- Mn3Al2B2 in Cmmm, orthorhombic: r2SCAN meta-GGA electronic density of states near the Fermi level (within about 0.4 eV) 0.401 states/eV per atom, spin polarisation in the vicinity of the Fermi level -8.45 %, maximum local spin moment 2.951 μ_B